First-principles data

amorphous SiO2 with 4.1 OH per nm², reaction O-H* + Mo(C6H6)2 → O-Mo(C6H6)(C6H6·H)* at a full inhibitor layer of bis(dimethylamino)dimethylsilane (bound by SiMe2(NMe2)2 + H* → SiC4H12N* + C2H7N; 2.1 per nm²), less one molecule per cell,, 1.45 nm² cell, gas at 10 Pa | transition-state theory on optB88-vdW//r2SCAN+rVV10 (remark: not checked against measurements; a spectator ligand has slipped on or left its metal; a structure isn't fully relaxed; one patch of a glass that a learned potential made; the reference layer relaxed to a lower form; the slab has a lower form; with estimated vibrations) | log10(forward TOF / s⁻¹) at 250 °C, without the back reaction -8.7
amorphous Ta2O5 with 4.7 OH per nm², reaction Ru(EtCp)(NC4H4) → RuC11H13N(H)* (in which the surface's O-H bond parts, with what it took from the surface in brackets; Ru(EtCp)(NC4H4) = (ethylcyclopentadienyl)(pyrrolyl)ruthenium), 1.27 nm² cell, gas at 10 Pa | transition-state theory on optB88-vdW//r2SCAN+rVV10 (remark: r2SCAN+rVV10 missed its lab check on sticking probabilities; no saddle was found; one patch of a glass that a learned potential made; the path is probably at a poor site; the slab has a lower form) | log10(forward TOF / s⁻¹) at 250 °C, without the back reaction 4.2
Mo(110) with a (2×1) overlayer of 0.5 ML O in threefold hollow sites, reaction Hf(NMe2)4 → HfC6H18N3* + C2H6N* (Hf(NMe2)4 = tetrakis(dimethylamido)hafnium), 10 Pa gas pressure, 1.12 nm² cell | transition-state theory on rev-vdW-DF2//r2SCAN+rVV10 (remark: this method missed its lab check on sticking probabilities; no saddle was found; the adsorbed molecule has a nearly broken bond) | log10(forward TOF / s⁻¹) at 250 °C, without the back reaction 4.1
bare C54-TiSi2(001) slab, reaction HfCl4 → HfCl3* + Cl* at a full inhibitor layer of bis(dimethylamino)dimethylsilane (bound by SiMe2(NMe2)2 → SiC4H12N* + C2H6N*; 1.3 per nm²), less one molecule per cell,, 10 Pa gas pressure, 1.57 nm² cell | transition-state theory on rev-vdW-DF2//r2SCAN+rVV10 (remark: not checked against measurements; its electronic state is in doubt; no saddle was found; the products lie above the transition state; the slab has a lower form; with estimated vibrations) | log10(forward TOF / s⁻¹) at 250 °C, without the back reaction 4.1
clean amorphous HfO2, reaction BuSH → SBu* + H* (by S-H scission; BuSH = butanethiol), 10 Pa gas pressure, 1.19 nm² cell | transition-state theory on ωB97M-V//r2SCAN+rVV10 (remark: r2SCAN+rVV10 missed its lab check on sticking probabilities; no saddle was found; one patch of a glass that a learned potential made) | log10(forward TOF / s⁻¹) at 250 °C, without the back reaction 4.4
OH-terminated a-MoO3 (4.1 OH/nm²) as a model for molybdenum native oxide, reaction pyridine → C5H5N(H)* (in which the surface's O-H bond parts, with what it took from the surface in brackets), 10 Pa gas pressure, 1.46 nm² cell | transition-state theory on rev-vdW-DF2//r2SCAN+rVV10 (remark: this method missed its lab check on sticking probabilities; no saddle was found; one patch of a glass that a learned potential made) | log10(forward TOF / s⁻¹) at 250 °C, without the back reaction 4.4
Co(0001) (clean surface), reaction MoO2Cl2 → MoO2Cl* + Cl* at a full inhibitor layer of ethanol (bound by EtOH → C2H5O* + ½ H2; 5.4 per nm²), less one molecule per cell,, 10 Pa gas pressure, 1.47 nm² cell | transition-state theory on r2SCAN+rVV10 (remark: not checked against measurements; a higher saddle may lie on the way; the reference layer relaxed to a lower form; with estimated vibrations) | log10(forward TOF / s⁻¹) at 400 °C, without the back reaction 4.2
W(110) with a (2×1) overlayer of 0.5 ML O in threefold hollow sites, reaction HfCp(NMe2)3 → Hf(C5H5)(NMe2)2* + NMe2* (HfCp(NMe2)3 = (cyclopentadienyl)tris(dimethylamido)hafnium), 10 Pa gas pressure, 1.13 nm² cell | transition-state theory on optB88-vdW//r2SCAN+rVV10 (remark: r2SCAN+rVV10 missed its lab check on sticking probabilities; crowded by its periodic images; no saddle was found) | log10(forward TOF / s⁻¹) at 250 °C, without the back reaction 4.1